{"formula": "cubic CrFe4Pd", "sg": "F-43m", "xc": "r2SCAN", "absorption of a small sphere in water (400 to 700 nm) [μm²/μm³]": 13, "absorption of a small sphere in water (700 to 1350 nm) [μm²/μm³]": 3.8}